DFT results

| Compound | Case | Functional | Remark | Overall energy change of reaction from isolated reactants to isolated products [eV] |
|---|---|---|---|---|
| (001)-oriented monoclinic HfO2 with an aminated surface of 3.8 NH2 bridges and 3.8 OH bridges per nm² | reaction [C6H6N]* + HfCl4 → Cl* + [C6H6N]HfCl3 at a full inhibitor layer of aniline (bound by aniline + NH2* → C6H6N* + NH3; 3.8 per nm²), 1.06 nm² cell | r²SCAN+rVV10 | not checked against measurements; the slab has a lower form | 1.12 |